Simulation summary

GaSb (F-43m), interstitial F at the Ga core of the 30° Shockley partial, Burgers vector 1/6⟨112⟩, line along ⟨110⟩, glide plane (111), core structure: glide set, with its core atoms paired along the line, one defect per 17.3 Å of line by HSE06 on r2SCAN geometries (remark: the same calculation in r2SCAN missed its lab check in Si; includes the potential of a charged line, which depends on the cell; an electronic state is unsure) => defect–dislocation binding energy at EF = EV + 0.1 eV, positive for attraction 1.88 eV, defect–dislocation binding energy at EF = EV + 0.69 eV, positive for attraction 0.78 eV
amorphous mixed oxide of indium, gallium and zinc in the atomic proportions 1:2:1, Ga atom (with a share of the trapped electrons; neighbours O at 1.83, 1.83 and 1.96 Å; nearest metal In at 2.63 Å; 1.67 Å from the defect) at an O vacancy with one H 3.9 Å away (charge -1; as H on metal; the missing O was bonded to 1 In and 2 Ga; the metals nearest to the vacant site are In at 1.4 Å, Ga at 1.7 Å, Zn at 2.2 Å, Ga at 2.8 Å and Zn at 3.6 Å) by r²SCAN (remark: a learned potential made the glass; metals trap two of the electrons, and in HSE06 such forms are almost never as stable as charge +1) => increase in s-electron count within the atomic sphere relative to the same atom without the defect 0.06
monoclinic HfO₂, Mg dopant on a Hf site adjacent to a Ta dopant on a Hf site, lowest-energy structure taken separately for each charge by HSE06 (remark: the pair may not be bound; the supercell may bias an open shell's anisotropy; not checked against measurements) => change in formation energy per unit tensile biaxial strain in the (001) plane for charge state -3 with the Fermi level at the valence band maximum -105 meV/%, strain derivative of the defect formation energy under uniaxial tension along [100], charge state -3, Fermi level at the VBM -134 meV/%
AlN, Ca dopant on an Al site adjacent to an O dopant on a N site, charge 0, atom: Al with 3 N at 1.85 to 1.89 Å and 1 O at 1.88 Å, 1.9 Å from the defect by HSE06 ΔSCF on r2SCAN geometries (remark: such values missed their lab check, which had only other elements) => Al 2p core-electron binding energy shift (ΔCEBE) relative to the pristine lattice 0.67 eV
As-for-Si substitution at the Si-terminated NiSi₂(111)/Ta-terminated TaN(0001) (WC-type) CSL interface, solute replacing the most open Si atom, one per 0.88 nm², 7:12 surface-cell coincidence, 10.9° rotation, strain on TaN -1% and -1% by r²SCAN (remark: not checked against measurements; an idealized interface, with no sites tried inside the TaN) => solute binding energy relative to a substitutional site in bulk NiSi₂, negative if bound -0.45 eV
am-Ga₂O₃, Ga atom (bonded to 5 O; 3.42 Å from the defect) at an O vacancy (charge 0; the missing O was bonded to 3 Ga; nearest metals Ga at 1.6 Å, Ga at 1.7 Å, Ga at 1.8 Å, Ga at 3.2 Å and Ga at 3.4 Å) by HSE06 on r2SCAN geometries (remark: such values missed their lab check; a learned potential made the glass) => nuclear quadrupole coupling constant C_Q of ⁷¹Ga -11.9 MHz
Cl adatom on Al/Co-terminated CoAl(110) with 13.2 Al per nm² preadsorbed, cell cross-section 0.91 nm^2 by RPBE//rev-vdW-DF2 (remark: the same calculation in rev-vdW-DF2 missed its lab check on clean surfaces; the surface itself rearranges) => ΔE_ads (negative for stable adsorption) -3.59 eV, ΔE_ads relative to the clean surface (positive = weaker adsorption) -0.35 eV
clean (111) surface of copper, C atom (bonded to 3 H and N; one of 3 alike) of intact adsorbed AlH3(NMe3), adsorption density 1.14 nm⁻² by PBEsol ΔSCF on r2SCAN+rVV10 geometries (remark: not checked against measurements; at best metastable, as a reacted form is lower; the hole is probably overscreened in this small cell; a charge-transfer final state, so the main line may lie higher) => core-level C 1s binding-energy shift (relative to C bonded to 3 H and N in gaseous AlH3(NMe3), after adding the adsorbate-free surface's work function) -0.14 eV